First-principles data

We ran transition-state theory on r²SCAN+rVV10 on the etch step (*N)2(*NH)Si(OH) + H2O(g) → (*N)2Si(OH)2···*NH2 (H2O adding across the Si-N back bond (to *NH)) on β-Si3N4(0001) with 6.0 NH2 and 6.0 NH per nm² (1.50 nm² cell) (remark: this method missed its lab check on barriers) and found that its log10 of the rate of crossing the barrier in s⁻¹ (from the gas at 1 Torr, per free site, 25 °C) is -22.7, its log10 of the rate of crossing the barrier in s⁻¹ (from the gas at 1 Torr, per free site, 250 °C) is -12.1, its log10 of the rate of crossing the barrier in s⁻¹ (from the gas at 1 Torr, per free site, 600 °C) is -6.4, its log10 of the rate constant of crossing the barrier in s⁻¹ (from the adsorbed state, 25 °C) is -21.2, its log10 of the rate constant of crossing the barrier in s⁻¹ (from the adsorbed state, 250 °C) is -7.1 and its log10 of the rate constant of crossing the barrier in s⁻¹ (from the adsorbed state, 600 °C) is 0.3. We ran r²SCAN on r²SCAN+rVV10 geometries on one H2O molecule in TiO$_{2}$ glass (remark: not checked against measurements; a learned potential made the glass; for the intact gas, which may also react with the glass; in some cells the gas reacts beyond the saddle, or a lower path may be missing, or the gas only turns or shifts at the saddle) and found that its barrier to permeation (highest point of the easiest path through the glass, relative to the free gas, median over 5 cells) is 1.69 eV and its barrier to diffusion (highest point of the easiest path through the glass, relative to the lowest site, median over 5 cells) is 2.13 eV. When the reaction MoCl4(g) + CH3OH(g) → Mo(s) + CO(g) + 4 HCl(g) is calculated with rev-vdW-DF2 (remark: this method missed its lab check, putting depositions too far uphill), the electronic reaction energy is 2.04 eV, the reaction free energy with each gas at 1 bar (200 °C) is -0.15 eV, the reaction free energy with each gas at 1 bar (300 °C) is -0.52 eV and the reaction free energy with each gas at 1 bar (400 °C) is -0.89 eV. When Y-doped wurtzite AlN with Y on 8.33% of cation sites ((0001) film at +1% biaxial strain, one quasi-random Al44Y4N48 cell) is calculated with r²SCAN+rVV10 (remark: this method missed its lab check), the optical permittivity perpendicular to c is 4.48 and the optical permittivity along c is 4.63.